According to detailed balance with unit sticking on optB88-vdW//rev-vdW-DF2, CH3CCH* on Ir(100) (remark: the same calculation in rev-vdW-DF2 missed its lab check on binding energies) has a base-10 logarithm of the desorption rate constant in s⁻¹ at 200 °C of -19.5, a base-10 logarithm of the desorption rate constant in s⁻¹ at 300 °C of -13.0 and a base-10 logarithm of the desorption rate constant in s⁻¹ at 400 °C of -8.5. At the DD-PBE0 on HSE06 geometries level, B on Ga's site next to Ga on As's site in zinc-blende GaAs [F-43m] (charge -1, spin 1/2, about Cs symmetry, nucleus: As with 4 Ga at 2.45 to 2.51 Å, 3.95 Å from the atom with the most spin, mean of 2 alike) (remark: the isotropic part lacks core polarization) shows a ⁷⁵As isotropic hfcc of 88.8 MHz and a ⁷⁵As anisotropic hyperfine constant b (A∥ = a + 2b) of 26.5 MHz. According to DD-PBE0 on HSE06 geometries, a pair made of Mn substituting for Ga and Be substituting for Ga (MnGa–BeGa) in gallium nitride (GaN) (charge -1, spin 2, about Cs symmetry, nucleus: Ga with 4 N at 1.92 to 1.96 Å, 3.23 Å from the atom with the most spin, mean of 2 alike) has a ⁶⁹Ga nuclear quadrupole coupling eQV_zz/h of -5.74 MHz and an integrated spin magnetization in the atom's Voronoi volume of 0.009 electrons. At the r2SCAN+rVV10 level, substitutional W on the Cu site at the coincidence-site-lattice interface between Al-terminated θ-CuAl2(001) and bilayer graphene (1.08 nm² per solute atom, 3:20 coincidence of surface unit cells, 15° in-plane rotation, strain in graphene of 3.5% and -0.4%) (remark: not checked against measurements; an idealized interface, with no sites tried inside the graphene) shows an E_seg^FS, substitutional solute from bulk CuAl2 to the CuAl2 fracture surface (negative = bound) of -0.13 eV. At the r2SCAN+rVV10//rev-vdW-DF2 level, adsorbed Al(CH3)3I → adsorbed Al(CH3)3 + adsorbed I on η2-CuAl(001) with Al/Cu termination, lattice axes labelled so that b < c < a (remark: this method puts whole depositions too far uphill) shows a reaction energy relative to isolated adsorbed species, without coadsorbate interactions of -0.52 eV. According to hybrid DFT (HSE06), La on Zr's site next to a vacancy of O in monoclinic ZrO2 [P21/c] (charge +2, spin 1/2, on the O site with 3 Zr at a mean 2.09 Å, about C1 symmetry, nucleus: Zr with 7 O at 2.07 to 2.22 Å, 4.37 Å from the atom with the most spin) (remark: the isotropic part is numerically unsure by about 3 MHz; the isotropic part lacks core polarization) has a smallest-magnitude principal value of the ⁹¹Zr hyperfine tensor of -2.93 MHz, a ⁹¹Zr hyperfine interaction tensor eigenvalue of second-largest magnitude of -3.10 MHz and a largest-magnitude principal value of the ⁹¹Zr hyperfine tensor of -6.15 MHz. At the DFT (r2SCAN) level, a Zn atom (bonded to 4 O; 3.68 Å from the defect) at an O vacancy (charge 0; the missing O was bonded to 3 In and 1 Zn; nearest metals In at 2.2 Å, In at 2.3 Å, Zn at 2.4 Å, Zn at 3.2 Å and Zn at 3.2 Å) in non-crystalline In–Ga–Zn oxide with [In]:[Ga]:[Zn] = 2:1:3 (remark: not checked against measurements; a learned potential made the glass; it may ionize in a larger cell; includes a lasting rearrangement of the glass; with the core hole its sign may differ) shows a Zn 1s BE shift (initial state only) vs. mean Zn BE of the defect-free film of -0.45 eV and an initial-state Zn 1s core-level shift (CLS) from the same atom's binding energy in the pristine structure of -0.53 eV. At the binary-encounter-Bethe (BEB) theory on G0W0 levels//ωB97X-D3(BJ) level, gaseous PbH (name: lead monohydride) (remark: this method missed its lab check; too low, as an outer core shell is left out) shows a maximum total electron-impact ionization cross section of 6.04 Å². According to HSE06 on r2SCAN geometries, an In atom (bonded to 5 O; 3.53 Å from the defect) at two interstitial H from a split H2 (charge 0; as one H on metal and a hydroxyl; the metals nearest to either H are In at 1.8 Å, Ga at 2.3 Å, In at 2.7 Å, In at 2.7 Å and In at 2.8 Å) in amorphous In-Ga-O with In:Ga = 1:1 (remark: such values missed their lab check, which had only other elements; a learned potential made the glass) has a QCC C_Q for In-115 of -189 MHz. At the DFT (r2SCAN) level, an O atom (bonded to 4 In; 3.18 Å from the defect) at an O vacancy (charge +2; the missing O was bonded to 4 In; nearest metals In at 2.2 Å, In at 2.2 Å, In at 2.4 Å, In at 2.4 Å and In at 3.0 Å) in amorphous In-Zn oxide (In:Zn = 5:1) (remark: not checked against measurements; a learned potential made the glass; without the cell's charged background, about 0.2 eV higher per unit of positive charge; with the core hole its sign may differ) shows an O 1s BE shift (initial state only) vs. mean O BE of the defect-free film of 0.55 eV and an initial-state O 1s core-level shift (CLS) from the same atom's binding energy in the pristine structure of 0.36 eV. According to HSE06-D3//r2SCAN+rVV10, clean NiO(100) with adsorbed ZrCl4 (intact molecule, surface coverage 0.73 nm^-2) (remark: not checked against measurements; no Hubbard U) has an adsorption energy (negative if bound) of -2.94 eV. At the DD-r2SCAN level, a pair made of the O self-interstitial and W substituting for In (O_{i}–W_{In}) in IGZO (InGaZnO4) [P2/m] (cation-ordered model, 6-fold O-coordinated In site, mean neighbour distance 2.19 Å, spin moment 0 μB at charge +1 and 1 μB at charge 0, higher-energy local minimum at charge +1) (remark: such values missed their lab check) shows a vertical photoionization energy for electron emission from charge state 0 of 1.95 eV and a vertical optical emission energy, defect to valence band, charge 0 before capture of 2.13 eV. According to hybrid DFT (HSE06), an O vacancy near the nitrided SiO2/Si(001) interface (0.9 Å into the Si from interface 1, at a site bonded to 2 Si) (remark: one site in one model; one charge is only metastable; this method missed its lab check) has a 0/-1 trap level above the silicon valence band edge of 2.99 eV, an energy from the 0/-1 defect level up to the conduction band minimum of silicon of -1.87 eV, a 0/-1 trap level above the valence band edge of amorphous SiO2 of 6.81 eV, an EC − Et (0/-1, a-SiO2) of 0.67 eV, a 0/-2 trap level above the silicon valence band edge of 2.26 eV and an energy from the 0/-2 defect level up to the conduction band minimum of silicon of -1.13 eV. At the RPBE-D3(0) on r2SCAN+rVV10 geometries level, a single Ar atom on a freestanding 1H-WSe2 monolayer with one Se vacancy in the top surface (remark: r2SCAN+rVV10 missed its lab check on the few such cases measured) shows an adsorption energy in the physisorption well on the upper side, negative if bound of -0.108 eV. According to r2SCAN with HSE06 band edges, B on O's site in cubic La2O3 [Ia-3] (remark: an unsure finite-size correction; such peaks were too low in GaN) has an emission maximum assuming radiative electron capture by a center of charge +5 of 1.69 eV. According to RPBE//rev-vdW-DF2, the reaction CH2CHCH2* → CH2CHCH* + H* on Al/Rh-terminated RhAl(110) precovered with 5.9 AlCl per nm² (1.01 nm² cell) (remark: a lower path, on which other bonds change too, may exist; only an estimate, as no saddle converged) has a change in transition-state energy from the clean surface, with both energies relative to the gas of 1.59 eV. At the rev-vdW-DF2 level, CuCp adsorbed on Al/Cu-terminated θ-CuAl2(101) (remark: this method missed its lab check) shows a reaction energy of formation from solid copper, gaseous CH4 and gaseous H2 of 5.10 eV. At the PBE0-D3(BJ)//ωB97X-D3(BJ) level, the gas-phase dissociative electron attachment e⁻ + Hf(allyl)(NMe2)3 → Hf(NMe2)3⁻ + allyl (remark: not checked against measurements) shows a thermochemical onset at 0 K of 2.76 eV. According to HISS, H_i in a-In-Al-Zn-O (In:Al:Zn = 3:1:2) (simulation cell of 154 atoms, sample ID 3) (remark: a learned potential made the glass; the activation energy is too high, to judge by measurements on In-Ga-Zn oxides) has a long-range migration barrier from the lowest-energy site, charge state +1 of 1.66 eV. According to RPBE on rescaled r2SCAN geometries, an unsupported nanowire of diameter 0.99 nm with its axis along [100], made of tantalum nitride (TaN) [Fm-3m] (modeled as a periodic Ta16N16 cell of 32 atoms) (remark: not checked against measurements) has an energy per atom relative to the bulk crystal at 0 K of 0.280 eV per atom and an excess energy per unit nominal surface area at 0 K of 1.03 J m-2. At the DD-RSH-CAM level, Zr substituting for Ga (ZrGa) in GaAl3P4 [P-43m] (ordered phase of the alloy) shows a d_min(Zr–P), q = +1 of 2.51 Å, a displacement of Zr from the lattice site in charge state +1 of 0.02 Å, a d_min(Zr–P), q = 0 of 2.53 Å and a displacement of Zr from the lattice site in charge state 0 of 0.01 Å. At the DFT (PBEsol) level, Ta segregant at the O-terminated Ir(111)/SiO2(0001) coincidence interface (SiO2 as α-quartz) (1 solute per 0.83 nm², 13:4 surface unit cell match, twist angle 13.9°, SiO2 strain -0.4% and -0.4%) (remark: not checked against measurements; an idealized interface, with no sites tried inside the SiO2; the partner has distorted; may depend strongly on the coverage) shows an impurity segregation energy from substitutional solution in bulk iridium, energetically most favourable site (negative if bound) of -1.97 eV. At the HISS level, F_i in a-In-Ga-Zn-O (In:Ga:Zn = 5:1:3) (remark: a learned potential made the glass; not checked against measurements; a lower hop is often missed; one hop doesn't show how mobile it is) shows a standard deviation over sites of the lowest single-hop barrier for F migration, charge -1 of 0.44 eV. At the r2SCAN-D4//ωB97X-D3(BJ) level, the gas-phase ion-pair formation e⁻ + VEt3(OH) → VEt2(OH)⁺ (rearranged) + C2H5⁻ + e⁻ (remark: not checked against measurements) shows a thermochemical onset at 0 K of 8.70 eV. At the r2SCAN + one-dimensional multiphonon theory with HSE06 coupling level, a pair made of a vacant Ga site and Zr substituting for Ga (VGa–ZrGa) in β-gallium(III) oxide [C2/m] (Ga site of CN 4 (mean Ga–O 1.84 Å) plus Ga site of CN 6 (mean Ga–O 2.00 Å), net spin 1 μB at charge -1, 0 μB at charge -2, metastable at charges -1 and -2) (remark: one charge is never the lowest (negative U); the host also self-traps holes; other routes probably dominate; near or past the s-wave limit, so it only shows fast capture; such values missed their lab check badly, and real capture can be far faster) shows a σp (direct multiphonon, 300 K, q = -2) of 1.7e-14 cm². According to r2SCAN ΔSCF on r2SCAN+rVV10 geometries, a surface Si atom (bonded to 3 O, and to N of the adsorbate; 1.7 Å below the adsorbate-free surface's top heavy atom) beside adsorbed atomic N on amorphous SiO2 with 4.1 OH groups/nm² (at a coverage of 0.69/nm²) (remark: its lab check passed, but had no case like this; one small patch, and a learned potential made the glass; the surface is metastable, as it has a lower form; a bond of the surface opens) has a Si 2p3/2 BE (vs. E_vac of the adsorbate-free surface, one-point calibration to experiment) of 108.58 eV, a binding energy offset of the silicon 2p3/2 photoemission peak from the substrate's own peak of -0.28 eV, an initial-state term of ΔEB(Si 2p3/2) relative to the substrate line of -0.31 eV and a final-state contribution to the Si 2p3/2 core-level shift relative to the substrate peak of 0.03 eV. At the r2SCAN+rVV10//rev-vdW-DF2 level, the reaction Ni(iPr-amd)2* → Ni(iPr-amd)* + iPr-amd* on Al/Ni-terminated NiAl(110) precovered with 7.3 CH3 per nm² (1.64 nm² cell, iPr-amd: N,N'-diisopropylacetamidinate) (remark: the same calculation in rev-vdW-DF2 missed its lab check on clean surfaces' barriers; the barrier may be too high, as the path starts above the reactants' lowest state; only an estimate, as no saddle converged) shows a reaction barrier measured from the adsorbed reactant of 2.50 eV and a transition-state level on the energy profile, with the gas-phase reactant as zero of 1.27 eV. According to DD-r2SCAN, P substituting for O (PO) in zinc oxide (ZnO) (total magnetic moment 0 μB for q = +5 and 1 μB for q = +4, metastable configuration at q = +5) (remark: it has rearranged away from the named sites; the same atoms are lower as another defect; one charge is never the lowest (negative U); an unsure charge correction; such values missed their lab check) has a structural relaxation energy of the q = +5 state from the atomic positions of the q = +4 state of 1.32 eV, a HR factor, q = +5, starting at the q = +4 geometry of 74, a 1D effective phonon energy ħΩ, charge +5, +5/+4 CCD of 16 meV and a 1D effective phonon energy ħΩ, charge +4, +5/+4 CCD of 18 meV. According to r2SCAN+rVV10//rev-vdW-DF2, Si3H8* dissociation to SiH3SiHSiH3* + H* on the Ru/Si termination of CsCl-type RuSi(110), O-precovered at 12.3 nm⁻² (0.97 nm² of surface per periodic cell) (remark: the same calculation in rev-vdW-DF2 missed its lab check on clean surfaces' barriers; the surface itself rearranges; an adsorbed state may be short-lived; the layer rearranges into a lower form than its reference; the layer has a lower arrangement that the search missed; the barrier may be too high, as the path starts above the reactants' lowest state; counts from the reactant's rearranged layer; the top may be too high, as its layer is in a higher form than the reactant's; the search may have missed a lower arrangement of the layer; may include a further rebuilding of the surface; a lower path, on which other bonds change too, may exist) has a reverse reaction barrier with respect to separately adsorbed products of 1.34 eV. At the r2SCAN+rVV10 level, the removal of one surface atom as Ru(g) on clean Ru(10-10) surface after uptake of 4.4 F atoms/nm² (simulation cell with a 0.92 nm² cross-section parallel to the surface) (remark: not checked against measurements; an upper bound; its electronic state is in doubt; r2SCAN+rVV10's magnetism here may be an artefact) shows a removal energy at the easiest site found, with any ligands taken from the surface of 7.84 eV. According to DFT (r2SCAN), substitutional Ru on Sc sites at the Al3Sc(111)/TiN(111) interface (N-terminated TiN) (1 solute per 0.87 nm², 1:4 surface unit cell match, twist angle 0°, TiN strain -3.4% and -3.4%) (remark: this method missed its lab check; an idealized interface, with no sites tried inside the TiN; the conductor would break within itself first) has a Rice-Wang change in work of separation per solute atom, solute on the Al3Sc fracture surface (negative if embrittling) of -0.83 eV and an areal change in work of separation caused by the solute (negative if embrittling), solute on the Al3Sc fracture surface of -0.15 J m-2. According to RPBE//rev-vdW-DF2, SiH3CH3 adsorbed on Si-terminated C54-TiSi2(111) precovered with 3.9 (Cp) per nm² (1.82 nm² of surface per periodic cell) (remark: the same calculation in rev-vdW-DF2 missed its lab check on clean surfaces; the layer has a lower arrangement that the search missed; the clean surface's cell may differ in width; it binds differently on the clean surface) has a change in adsorbate binding energy from the clean surface (positive = weakened, negative = strengthened) of -0.03 eV.